DFT results

Task: estimate the r2SCAN+U result for CsMn2V2O7Cl (Pma2).
Answer: O 2p orbital occupancy per atom 4.9, DOS-weighted average of E − E_VBM over occupied O 2p states -3.66 eV, Cl 3p orbital occupancy per atom 5.7 and DOS-weighted average of E − E_VBM over occupied Cl 3p states -2.82 eV

Q: What does DFT-r2SCAN give for tetragonal TiNbSi2P2 (P4mm, no. 99)?
A: The formation enthalpy is -0.72 eV atom⁻¹.

Q: What does DFT-r2SCAN give for orthorhombic Ni5Pt6Ge (Immm, no. 71)?
A: The atomic volume is 13.4 Å³ per atom.

Task: estimate the DFT-HSE06 result for triclinic Rb2Al2O(AsO4)2 (P-1, no. 2).
Answer: computed direct band gap 5.86 eV and computed electronic band gap Eg with SOC included 5.82 eV

Q: What does DFT-r2SCAN give for triclinic NaSb5O8 (P-1, no. 2)?
A: The C45 is -0.1 GPa, the C46 is -4.4 GPa and the C56 is 1.1 GPa.

Task: estimate the r2SCAN+U result for SrLaFe2O6 (R32).
Answer: formation enthalpy -2.53 eV atom⁻¹

Q: What does DFT-r2SCAN give for monoclinic Sc8P3Se4 (C2/m, no. 12)?
A: The average interband contribution to Im(ε) in the 800–2500 nm range is 23.

Task: estimate the r2SCAN+rVV10 result for monoclinic NiBSe3 (C2/m, no. 12).
Answer: NN B–B separation 1.69 Å, NN B–Se separation 2.06 Å and NN Ni–Se separation 2.39 Å

Task: estimate the DFT-r2SCAN result for hexagonal Hf5Ir3 (P63/mcm, no. 193).
Answer: spectral reflectance R(λ) at 450 nm 53 %, spectral reflectance R(λ) at 550 nm 52 %, spectral reflectance R(λ) at 633 nm 58 % and spectral reflectance R(λ) at 650 nm 58 %

Task: estimate the DFT-r2SCAN result for La4AgGeO (Cmcm).
Answer: mean atoms-in-molecules (AIM) charge on La 1.32 e, mean atoms-in-molecules (AIM) charge on Ag -1.83 e, mean atoms-in-molecules (AIM) charge on Ge -2.01 e and mean atoms-in-molecules (AIM) charge on O -1.45 e

Q: What does DFT-r2SCAN give for trigonal Cs3NaZn2F9 (P-3m1, no. 164)?
A: The μ_Zn is 0.15 μ_B.

Task: estimate the DFT-r2SCAN result for orthorhombic Ca2MgReN4 (Pmn21, no. 31).
Answer: me* 2.40 m_e

Task: estimate the DFT-r2SCAN result for Ba2Pd2Sn (Immm).
Answer: real permittivity ε′ at 633 nm 2.5 and imaginary dielectric function ε2(633 nm) 12

Q: What does DFT-HSE06 give for double half-Heusler Ti2FeNiSb2 (I-42d)?
A: The computed energy band gap is 1.05 eV.

Q: What does r2SCAN+rVV10 give for triclinic C12H22N6O10 (P-1, no. 2)?
A: The C11 is 33.8 GPa, the C12 is 12.6 GPa, the C13 is 11.2 GPa, the C22 is 25.3 GPa, the C23 is 8.1 GPa and the C33 is 18.0 GPa.

Task: estimate the DFT-r2SCAN result for triclinic La3RuAg (P-1, no. 2).
Answer: resistivity–mean free path product along the worst axis 34.3 ×10⁻¹⁶ Ω m²